compound, space group, system, theory, remark, result
Au2Pd3Sn2 intermetallic, "C2/m, #12", "(001) face, 19.6 Å film", PBEsol, -, DOS near EF (about ±0.2 eV) 0.385 states/eV per atom
K3VO4, I-42m, "(100) surface, 5.6 Å film", HSE06, -, E_surf 0.29 J/m²
lanthanum niobium manganese germanide LaNbMnGe2, "I-4m2, #119", -, PET-OMat-S (machine-learned potential), -, compression modulus 85 GPa
ordered GaTe0.25Se0.75, "P2_1/m, #11", "Va_Ga^× center (site 1 of 4), 32-atom cell, from the pure elements", HSE06+D3(BJ), doubtful: it includes the strain energy of another functional's geometry, defect formation enthalpy ΔHf 2.95 eV
SnGeSe4, P-42c, "(101) surface, 10.1 Å film", r²SCAN, -, ionization potential (IP) 5.75 eV
WCs2OBr5, "I4mm, #107", -, PBEsol, "doubtful: the average over energy may be far from the value at the Fermi level itself, and can even change the other way", DOS near EF (about ±0.4 eV) 0.275 states/eV per atom
Co4PdNi intermetallic, "Amm2, #38", "(110) face, 5.4 Å film", r²SCAN, -, net magnetization 1.48 Bohr magnetons per atom
NiMnSe3S, "Cm, #8", -, GAM, -, DOS near EF (about ±0.4 eV) 0.476 states/eV per atom; spin polarization near EF 7.52 %; maximum site-projected spin moment 3.313 μ_B